Calculations on BaNiGa (P63/mmc) with r2SCAN yield a D(E) averaged from about 0.2 eV below to about 0.2 eV above E$_F$ of 0.976 states/eV per atom, a ħω_p (directional average) of 4.174 eV, an unscreened plasma energy in the basal plane of 4.764 eV, a Drude plasma energy ħω_p along the c axis of 2.622 eV, a product of resistivity and electron mean free path, averaged over directions of 11.99 10⁻¹⁶ Ω m² and a ρλ perpendicular to the c-axis of 10.05 10⁻¹⁶ Ω m².

Calculations on Na$_2$HgBrCl$_3$ (Amm2, No. 38) with r2SCAN yield an effective mass of electrons of 0.47 mₑ.

Calculations on AuInSe$_2$ (R$\bar{3}$m, No. 166) with PET-OMat-S (machine-learned potential) yield a Hill shear modulus of 9.58 GPa, an aggregate Young's modulus Y (VRH) of 26.79 GPa, a single-crystal elastic constant C11 of 49.95 GPa, a single-crystal elastic constant C12 of 24.34 GPa, a single-crystal elastic constant C13 of 36.41 GPa and a single-crystal elastic constant C33 of 166.4 GPa.

Calculations on ZrCoNiZn (F$\bar{4}$3m, No. 216) (uniaxial strain ε = +1% along [111]) with PBEsol yield a wavenumber of the lowest-lying optical phonon at the Brillouin zone centre (negative if imaginary) of 152.2 cm-1.